Crystal & Symmetry & Case & Functional & Result \\
\hline
Sn3Si2C3 & Fmm2 & - & OFR2 & ΔHf 0.6 eV atom⁻¹ \\
A15 V3Co & - & [001] axis strained uniaxially by -1% & DFT (PBEsol) & electronic density of states near the Fermi level (within about 0.2 eV) 0.771 states/eV per atom; E_strained − E_unstrained 1.517 meV/atom; σ (uniaxial, tension positive) -4.021 GPa \\
Cs2MgSnSe4 & I-42m & - & DFT (PBEsol) & softest optical mode frequency at q = 0 (negative if unstable) 45.58 cm-1; direction-averaged optical dielectric constant 5.217; n_avg (long-wavelength limit, mean over directions) 2.284 \\
RhNi3Cu4 & I4/mmm & at 15 gigapascals & r2SCAN meta-GGA & electronic density of states near the Fermi level (within about 0.2 eV) 1.111 states/eV per atom; spin polarization ratio near the Fermi energy -64.71 %; maximum site-projected spin moment 0.549 μB \\